Computed values

With r2SCAN+D4, we obtain for an ultrathin sheet of BiSbSe2Te (R3m) (1L) an EA of 4.58 eV. With HSE06 hybrid DFT, we obtain for the (010) surface of Pb4SnSe5 (R-3m) (d_slab = 8.6 Å) an EA of 3.49 eV. Calculations on the (10-10) surface of InAlO3 (P6_3/mmc) (d_slab = 11.3 Å) with HSE06@PBE yield an EA of 3.91 eV. Calculations on an ultrathin sheet of 3R-gallium monoselenide (1L) with LDA+SOC yield an EA of 4.10 eV. In the lab, GaSe (phase not stated) shows an electron affinity of 3.35 eV. With PBE+D3(BJ), we obtain for the (11-20) surface of wurtzite indium mononitride (d_slab = 5.4 Å) an EA of 4.78 eV. Experiment gives InN (P63mc) an electron affinity of 5.8 eV. Calculations on the (001) surface of thenardite (anhydrous sodium sulfate) (Fddd) (d_slab = 12.3 Å) with WC yield an EA of 1.80 eV. With GGA-PBE, we obtain for a thin (001)-oriented layer of lutetium(III) nitride (ca. 10 Å thick, outermost lutetium exchanged for scandium) an EA of 3.64 eV. Calculations on an ultrathin sheet of GeBi2Se2Te2 with GGA-PBE yield an EA of 5.04 eV. Calculations on an ultrathin sheet of GeSi3H with GGA-PBE yield an EA of 3.84 eV. Calculations on the (110) surface of rock-salt lead monoselenide (Fm-3m) (d_slab = 15.4 Å) with SCAN yield an EA of 4.27 eV. As measured, PbSe (Fm-3m) has an electron affinity of 4.2 eV. With GGA-PBE, we obtain for the (110) surface of half-Heusler LiCdAs (F-43m) (11.2 Å film) an EA of 3.84 eV. With revPBE, we obtain for the (11-20) surface of MgCd2PAs (P3m1) (d_slab = 8.4 Å) an EA of 4.13 eV. Calculations on the (11-20) surface of InGaSb2 (P3m1) (d_slab = 8.9 Å) with HSE06 hybrid DFT yield an EA of 3.63 eV. Calculations on the (100) surface of InGaP2 (Pmn2_1) (d_slab = 6.0 Å) with GGA-PBEsol yield an EA of 4.75 eV. With DFT-LDA, we obtain for the (11-20) surface of SnSi3 (P3m1) (H-capped slab of thickness 6.1 Å) an EA of 3.26 eV. With HSE06@PBE, we obtain for the (11-20) surface of Li2TaNbO6 (R-3) (d_slab = 5.2 Å) (remark: doubtful: the cells may differ in a second way, such as a distortion that only some of them made, so their differences needn't come from the stated change) an EA of 2.28 eV.